G0W0@ωB97X-D3(BJ)//ωB97X-D3(BJ) run on gaseous Rh(NMe2)3, name: tris(dimethylamido)rhodium (remark: not checked against measurements) finished: binding energy of occupied level 13, counted from the highest, with levels of like energy grouped = 19.7 eV, binding energy of occupied level 14, counted from the highest, with levels of like energy grouped = 22.5 eV, binding energy of occupied level 15, counted from the highest, with levels of like energy grouped = 26.9 eV
HSE06 at r²SCAN's lattice run on zircon-type ZrSiO4, P-on-Si substitution paired with a Si vacancy, Cs-symmetric defect, net charge 0 finished: interatomic distance d_P–O from the defect P, averaged over 4 adjacent O atoms = 1.540 Å, O–O bond length at the defect = 1.292 Å